DFT results

CaCdZn2O4 (P3m1) | r2SCAN meta-GGA | m_e* 0.28 m0
InS (Pnnm) | BLYP | m_e* 0.34 m0; vs expt.: electron mass 0.4 m_e (orthorhombic)
In3Al2P3Sb2 (Imm2), -0.5% uniaxial strain along [100] | r2SCAN meta-GGA | m_e* 0.11 m0
BiSbTe3, 2D slab, +1% uniaxial strain along a shortest lattice vector | DFT (PBEsol) | m_e* 0.09 m0
TiSnPtS6 (P3m1), on the lattice of ZrSnPtS6 | rev-vdW-DF2 (remark: doubtful: the gap is so narrow that the bands may be inverted) | m_e* 0.99 m0
PbCd4S5 (R3m) | DFT (PBEsol) | m_e* 0.22 m0
Cu2InAlSe4 (Aem2) | AK13 | m_e* 0.18 m0
Ge4RuP4 (P1), -0.75% uniaxial strain along [100] | r2SCAN meta-GGA (remark: doubtful) | m_e* 0.24 m0
CsCl-type BaS, at 6 GPa | GLLB-SC | m_e* 0.36 m0
CdIn4P4S (R3m), +1% biaxial strain in the (0001) plane | r2SCAN meta-GGA | m_e* 0.08 m0
Ga2AlP3 (Cm) | r2SCAN meta-GGA (remark: doubtful) | m_e* 0.29 m0
Sr4TeSe3 (Imma) | r2SCAN meta-GGA | m_e* 0.38 m0
CsO2I (C2/c) | AM05 (remark: doubtful) | m_e* 1.77 m0
C3H5NTe2 (P-1) | PBEsol+D3 (remark: doubtful) | m_e* 1.27 m0
C2N2Se (Pbca), on the lattice of C2N2S | r2SCAN+D3(BJ) (remark: doubtful: the result may have an error that comes from the set-up or the analysis) | m_e* 1.39 m0
BP (P63/mmc), +1.5% biaxial strain in the (0001) plane, other dimensions held | HLE17 (remark: doubtful) | m_e* 0.35 m0; vs expt.: unstrained BP (zincblende, F-43m): electron mass 0.67 m_e (300 K)